LDA on r2SCAN+rVV10 geometries predicts that a free-standing HfO₂ slab (parent phase: monoclinic P21/c, orientation: (1̄11), cation layers: 6) (Be-doped in the top cation layer, 1 Be on Hf sites and 1 oxygen vacancy per 44 Å², unpassivated) (remark: not checked against measurements) has a solution energy (taking up wurtzite BeO and giving off monoclinic HfO2) of 1.178 eV per Be and a vacuum-level offset of the doped film minus that of the undoped film (dopant-side face relative to the opposite face) of 0.29 eV.